{"compound": "Ag7PdAl", "space_group": "Imm2, no. 44", "method": "MACE-MPA-0 (machine-learned potential)", "Hill-averaged shear modulus GH [GPa]": 26.95, "polycrystalline Young's modulus (Hill) [GPa]": 73.25, "Γ-point frequency of the computational cell's topmost phonon branch [1/cm]": 206.5, "energy of mixing ΔE_mix (reference states: Pd8Al and Ag8Al, both in space group I4/mmm) [meV/atom]": -20.71, "Poisson's ratio (Voigt–Reuss–Hill average)": 0.359, "longitudinal sound speed in the polycrystalline material [km/s]": 3.598}
{"compound": "AlBAs2(11-20)", "space_group": "R3m, no. 160", "system": "3.7 Å film", "method": "r²SCAN+D3(BJ)", "ionisation energy [eV]": 5.6}
{"compound": "CuInSn", "space_group": "R-3m, no. 166", "system": "neutral H in an interstitial position, 24-atom cell, from the pure elements", "method": "r2SCAN", "E_f [eV]": 0.9}
{"compound": "Nb2MoNi", "space_group": "P4/mmm, no. 123", "method": "r2SCAN", "unit-cell parameter a [angstrom]": 3.220, "lattice constant c [angstrom]": 5.993, "density [g cm⁻³]": 9.098, "average nearest-neighbor distance [angstrom]": 2.717, "shortest interatomic contact [angstrom]": 2.709}
{"compound": "CoInSn", "space_group": "P4/mbm, no. 127", "method": "vdW-DF-cx", "remark": "doubtful: it includes the strain energy of another functional's geometry", "ΔHf [eV atom⁻¹]": 0.0}
{"compound": "Y2RuAgC", "space_group": "P4/mmm, no. 123", "system": "substitutional La impurity at the Y site, 1 in 12", "method": "PET-MAD-S 1.6 (machine-learned potential)", "substitution energy [eV]": 0.3}
{"compound": "MgTi4S8", "space_group": "R-3m, no. 166", "system": "substitutional Cl impurity at the S site (3-fold site), 1 in 32", "method": "PBEsol", "D(E) averaged from about 0.4 eV below to about 0.4 eV above EF [states/eV per atom]": 0.452}
{"compound": "MoReS4", "space_group": "Pm, no. 6", "system": "nanosheet, 1 layer", "method": "r²SCAN+D3(BJ)-ATM", "ΔHf [eV atom⁻¹]": -0.7}
{"compound": "Sr2Ir4SnSb3", "space_group": "P-4m2, no. 115", "system": "neutral Sb on the Ir site (site 3 of 3), 30-atom cell", "method": "rev-vdW-DF2", "D(E) averaged from about 0.4 eV below to about 0.4 eV above EF [states/eV per atom]": 0.566}
{"compound": "Cu2HfTe3", "space_group": "C2/m, no. 12", "method": "PBEsol", "avg. distance from Hf to its 9 NNs [angstrom]": 2.907}
{"compound": "CoCrAs2(100)", "space_group": "Pmn21, no. 31", "system": "10.4 Å film", "method": "r2SCAN", "magnetic moment [μ_B/atom]": 0.9}
{"compound": "LiZrRhSn", "space_group": "F-43m, no. 216", "method": "PBEsol", "ΔHf [eV atom⁻¹]": -0.8}
{"compound": "γ2-Cr5Al8", "method": "v2-sregTM", "remark": "doubtful", "D(E) averaged from about 0.4 eV below to about 0.4 eV above EF [states/eV per atom]": 0.653, "near-EF spin polarization [%]": -12.67, "largest atomic spin magnetic moment [μB]": 2.481}
{"compound": "Sc7Te", "space_group": "Cmcm, no. 63", "system": "substitutional S impurity at the Te site, 1 in 4", "method": "SG4", "remark": "doubtful: it includes the strain energy of another functional's geometry", "substitution energy [eV]": -0.8}
{"compound": "RhAsS(010)", "space_group": "Pca21, no. 29", "system": "5.8 Å film", "method": "PBEsol", "CBM depth below vacuum [eV]": 4.6}
{"compound": "MgZn3O4(100)", "space_group": "I4/mmm, no. 139", "system": "10.6 Å film", "method": "HSE06", "CBM depth below vacuum [eV]": 2.9}
{"compound": "NiAgCu4Al2", "space_group": "R3m, no. 160", "system": "neutral Al on the Ag site, 32-atom cell, from the pure elements", "method": "r²SCAN+rVV10", "E_f [eV]": -0.7}
{"compound": "D019 Mg3Y", "system": "neutral H in an interstitial position, 24-atom cell, Y-rich", "method": "OFR2", "remark": "doubtful: it includes the strain energy of another functional's geometry", "E_f [eV]": -0.5}
{"compound": "Zr2Co2Al", "space_group": "P4/mbm, no. 127", "system": "neutral O in an interstitial position, 30-atom cell, from the pure elements", "method": "r2SCAN", "E_f [eV]": -3.4}
{"compound": "Sc5SbTe4(100)", "space_group": "I4/m, no. 87", "system": "9.2 Å film", "method": "r2SCAN", "WF [eV]": 3.2}
{"compound": "La3NTe3", "space_group": "C2/m, no. 12", "system": "substitutional P impurity at the Te site (next to 5 La and 1 Te), 5.56% P", "method": "r2SCAN", "net spin magnetization integrated over the cell [μB]": 1, "largest atomic spin magnetic moment [μB]": 0.377}
{"compound": "NaCl-type CeO(001)", "system": "12.3 Å film", "method": "HSE06", "remark": "doubtful: it includes the strain energy of another functional's geometry", "surface energy σ [J/m²]": 1.1}
{"compound": "CsPbBiCl6(11-20)", "space_group": "P312, no. 149", "system": "14.6 Å film", "method": "HSE06", "CBM depth below vacuum [eV]": 3.0}
{"compound": "FeRhNi6", "space_group": "P-6m2", "system": "neutral Ni vacancy (site 1 of 2), 24-atom cell", "method": "PBEsol", "D(E) averaged from about 0.4 eV below to about 0.4 eV above EF [states/eV per atom]": 1.181, "near-EF spin polarization [%]": -49.73, "net spin magnetization integrated over the cell [μB]": 22.21, "largest atomic spin magnetic moment [μB]": 2.980}
{"compound": "Nb5In(110)", "space_group": "P4/mmm, no. 123", "system": "9.6 Å film", "method": "PBEsol", "surface energy σ [J/m²]": 2.1}
{"compound": "HfO2(100)", "space_group": "Pmn21, no. 31", "system": "3.4 Å film", "method": "HSE06", "average nearest-neighbor distance [angstrom]": 1.965, "film thickness measured between the outermost atomic centers [angstrom]": 1.959, "shortest interatomic contact [angstrom]": 1.945}
{"compound": "Cs4RhO4", "space_group": "C2/m, no. 12", "method": "BLYP", "largest atomic spin magnetic moment [μB]": 1.532}
{"compound": "BaCa", "space_group": "P4/nmm", "system": "(100) surface, 11.7 Å film", "method": "r2SCAN", "average nearest-neighbor distance [angstrom]": 4.038, "film thickness measured between the outermost atomic centers [angstrom]": 9.965, "shortest interatomic contact [angstrom]": 3.932}
{"compound": "O′3-type Na3SbCo2O6", "method": "PET-OMat-S (machine-learned potential)", "remark": "doubtful: the cell is unstable against strain in DFT", "B0 [GPa]": 98}
{"compound": "SiTe", "space_group": "Cmc21, no. 36", "method": "rev-vdW-DF2", "cell volume per atom [Å^3/atom]": 29}
{"compound": "CuInAl", "space_group": "Ima2, no. 46", "system": "substitutional Zn impurity at the Al site, 25% Zn", "method": "WC", "D(E) averaged from about 0.4 eV below to about 0.4 eV above EF [states/eV per atom]": 0.329}
{"compound": "Co6Al7Ga", "space_group": "Pm, no. 6", "method": "MACE-MPA-0 (machine-learned potential)", "ΔHf [eV atom⁻¹]": -0.5}